Computed values

* COH* dissociation to CO* + H* at the (0001) surface of ruthenium: harmonic transition-state theory on RPBE//rev-vdW-DF2 log10 k_f(200 °C) in s⁻¹ 2.5, log10 k_f(300 °C) in s⁻¹ 4.3, log10 k_f(400 °C) in s⁻¹ 5.5, log₁₀(k_−1/s⁻¹), reverse step, per site with θ = 1 for each reacting adsorbate, T = 300 °C -4.5
* the reaction Co(EtCp)2* + H* → Co(EtCp)* + EtCpH* on Si-terminated CoSi2(111), EtCpH: 1-ethylcyclopentadiene: harmonic transition-state theory on rev-vdW-DF2 (remark: this method missed its lab check on barriers; the path may rise further; only an estimate, as no saddle converged) common logarithm of the rate constant of the forward reaction in s⁻¹ per site, at 200 °C and unit coverages -9.0, common logarithm of the rate constant of the forward reaction in s⁻¹ per site, at 300 °C and unit coverages -5.0, common logarithm of the rate constant of the forward reaction in s⁻¹ per site, at 400 °C and unit coverages -2.3, log₁₀(k_−1/s⁻¹), reverse step, per site with θ = 1 for each reacting adsorbate, T = 300 °C -15.4
* the reaction NH3* → NH2* + H* on Si-terminated IrSi(011) (axes b < a < c): harmonic transition-state theory on optB88-vdW//rev-vdW-DF2 (remark: the same calculation in rev-vdW-DF2 missed its lab check on barriers) log10 k_f(200 °C) in s⁻¹ 6.1, log10 k_f(300 °C) in s⁻¹ 7.2, log10 k_f(400 °C) in s⁻¹ 8.0, log₁₀(k_−1/s⁻¹), reverse step, per site with θ = 1 for each reacting adsorbate, T = 300 °C 5.5, common logarithm of the reaction probability per molecule striking the surface from the gas at 300 °C 0.0
* CH₃CHC(O)CHCHCHCH* + O* → CH₃CHC(O)CHCHCHC* + OH* on Rh(111): harmonic transition-state theory on RPBE//rev-vdW-DF2 common logarithm of the rate constant of the forward reaction in s⁻¹ per site, at 200 °C and unit coverages 0.7, common logarithm of the rate constant of the forward reaction in s⁻¹ per site, at 300 °C and unit coverages 3.0, common logarithm of the rate constant of the forward reaction in s⁻¹ per site, at 400 °C and unit coverages 4.6, log₁₀(k_−1/s⁻¹), reverse step, per site with θ = 1 for each reacting adsorbate, T = 300 °C 4.1
* reaction Ti(N(CH3)2)2Cl2* + Al(N(CH3)2)2* → Al(N(CH3)2)2Cl* + Ti(N(CH3)2)2Cl* on Al-terminated γ-TiAl(110): harmonic transition-state theory on r2SCAN+rVV10//rev-vdW-DF2 (remark: the same calculation in rev-vdW-DF2 missed its lab check on barriers; the energy of spin polarization is rev-vdW-DF2's; close to its periodic image, so may depend on the cell's size; a lower minimum lies just before the saddle; the slab's lower magnetic state isn't used) common logarithm of the rate constant of the forward reaction in s⁻¹ per site, at 200 °C and unit coverages 6.8, common logarithm of the rate constant of the forward reaction in s⁻¹ per site, at 300 °C and unit coverages 7.9, common logarithm of the rate constant of the forward reaction in s⁻¹ per site, at 400 °C and unit coverages 8.7
* the reaction Si2* → 2 Si* on Si-terminated PtSi(011) (axes b < a < c): harmonic transition-state theory on r2SCAN+rVV10//rev-vdW-DF2 (remark: the same calculation in rev-vdW-DF2 missed its lab check on barriers) log10 k_f(200 °C) in s⁻¹ 6.9, log10 k_f(300 °C) in s⁻¹ 7.9, log10 k_f(400 °C) in s⁻¹ 8.7, log₁₀(k_−1/s⁻¹), reverse step, per site with θ = 1 for each reacting adsorbate, T = 300 °C 8.6
* bond-breaking step that turns adsorbed TiH(NH)F into adsorbed Ti(NH)F plus hydrogen adatom on N/Ti-terminated TiN(100): harmonic transition-state theory on optB88-vdW//rev-vdW-DF2 (remark: the same calculation in rev-vdW-DF2 missed its lab check on barriers) log10 k_f(200 °C) in s⁻¹ -1.4, log10 k_f(300 °C) in s⁻¹ 1.1, log10 k_f(400 °C) in s⁻¹ 3.0, log₁₀(k_−1/s⁻¹), reverse step, per site with θ = 1 for each reacting adsorbate, T = 300 °C 9.3
* bond-breaking step that turns adsorbed CH₂NH₂ into adsorbed CH₂NH plus hydrogen adatom on Ni/Si-terminated NiSi(111): harmonic transition-state theory on r2SCAN+rVV10//rev-vdW-DF2 (remark: the same calculation in rev-vdW-DF2 missed its lab check on barriers) log10 k_f(200 °C) in s⁻¹ 7.1, log10 k_f(300 °C) in s⁻¹ 8.0, log10 k_f(400 °C) in s⁻¹ 8.7, log₁₀(k_−1/s⁻¹), reverse step, per site with θ = 1 for each reacting adsorbate, T = 300 °C 0.9
* the reaction AlHF2* → AlF2* + H* on Ir(111): harmonic transition-state theory on optB88-vdW//rev-vdW-DF2 (remark: the same calculation in rev-vdW-DF2 missed its lab check on barriers; a bond is so stretched that an adsorbate may be little more than its pieces; no saddle was found on the path) log10 k_f(200 °C) in s⁻¹ 11.6, log10 k_f(300 °C) in s⁻¹ 12.0, log10 k_f(400 °C) in s⁻¹ 12.3
* elementary step *Al(CH₃)₂ + *MoCl₄ → *Al(CH₃)₂Cl + *MoCl₃ on the Mo(110) surface: harmonic transition-state theory on RPBE//rev-vdW-DF2 (remark: close to its periodic image, so may depend on the cell's size; only an estimate, as no saddle converged) common logarithm of the rate constant of the forward reaction in s⁻¹ per site, at 200 °C and unit coverages 6.5, common logarithm of the rate constant of the forward reaction in s⁻¹ per site, at 300 °C and unit coverages 7.5, common logarithm of the rate constant of the forward reaction in s⁻¹ per site, at 400 °C and unit coverages 8.2, log₁₀(k_−1/s⁻¹), reverse step, per site with θ = 1 for each reacting adsorbate, T = 300 °C 13.1
* CCOH* dissociation to CCO* + H* at the (111) surface of copper: harmonic transition-state theory on RPBE//rev-vdW-DF2 log10 k_f(200 °C) in s⁻¹ 7.7, log10 k_f(300 °C) in s⁻¹ 8.6, log10 k_f(400 °C) in s⁻¹ 9.3, log₁₀(k_−1/s⁻¹), reverse step, per site with θ = 1 for each reacting adsorbate, T = 300 °C -2.2
* reaction Ni(tmeda)(C2H5)Cl* → Ni(tmeda)(C2H4)Cl* + H* on Al/Ni-terminated NiAl(110), tmeda: tetramethylethylenediamine: harmonic transition-state theory on rev-vdW-DF2 (remark: this method missed its lab check on barriers) log10 k_f(200 °C) in s⁻¹ -1.2, log10 k_f(300 °C) in s⁻¹ 1.2, log10 k_f(400 °C) in s⁻¹ 2.8
* the reaction SiCl3CH3* → SiCl2CH3* + Cl* on Si-terminated NbSi2(10-12): harmonic transition-state theory on r2SCAN+rVV10//rev-vdW-DF2 (remark: the same calculation in rev-vdW-DF2 missed its lab check on barriers) log10 k_f(200 °C) in s⁻¹ 5.6, log10 k_f(300 °C) in s⁻¹ 6.7, log10 k_f(400 °C) in s⁻¹ 7.5, log₁₀(k_−1/s⁻¹), reverse step, per site with θ = 1 for each reacting adsorbate, T = 300 °C -1.5, common logarithm of the reaction probability per molecule striking the surface from the gas at 300 °C -5.9
* reaction cyclo[C(CC)CCHCHCH]* → cyclo[CCCHCHCH]* + C2* on Al/Ir-terminated IrAl(110): harmonic transition-state theory on r2SCAN+rVV10//rev-vdW-DF2 (remark: the same calculation in rev-vdW-DF2 missed its lab check on barriers; a much lower path may exist) log10 k_f(200 °C) in s⁻¹ -5.0, log10 k_f(300 °C) in s⁻¹ -1.8, log10 k_f(400 °C) in s⁻¹ 0.5, log₁₀(k_−1/s⁻¹), reverse step, per site with θ = 1 for each reacting adsorbate, T = 300 °C -0.4
* bond-breaking step that turns adsorbed PF₂ into adsorbed PF plus fluorine adatom on Al/Co-terminated CoAl(110): harmonic transition-state theory on rev-vdW-DF2 (remark: this method missed its lab check on barriers) log10 k_f(200 °C) in s⁻¹ 10.4, log10 k_f(300 °C) in s⁻¹ 10.8, log10 k_f(400 °C) in s⁻¹ 11.1, log₁₀(k_−1/s⁻¹), reverse step, per site with θ = 1 for each reacting adsorbate, T = 300 °C 10.3
* breakup of surface-bound SiHI into surface-bound SiI and H fragments on (021)-oriented, Si-terminated C49 TiSi₂ (crystal axes chosen so that a < c < b): harmonic transition-state theory on optB88-vdW//rev-vdW-DF2 (remark: the same calculation in rev-vdW-DF2 missed its lab check on barriers) log10 k_f(200 °C) in s⁻¹ 9.9, log10 k_f(300 °C) in s⁻¹ 10.5, log10 k_f(400 °C) in s⁻¹ 10.9, log₁₀(k_−1/s⁻¹), reverse step, per site with θ = 1 for each reacting adsorbate, T = 300 °C 6.9